r2SCAN meta-GGA gives Y3Zr3IrTe2 in #189 a N(EF) of 0.79 per eV per atom.
r2SCAN meta-GGA gives Mg4Pt5In in #123 a compression modulus of 141 GPa.
r²SCAN+rVV10 predicts that C9H10ClCuNO3P in #2 has an enthalpy of formation of -0.3 eV/atom.
r²SCAN+rVV10 gives spinel Dy2CdS4 an average Bader charge of Dy of 1.97 e, an average Bader charge of Cd of 1.01 e and an average Bader charge of S of -1.24 e.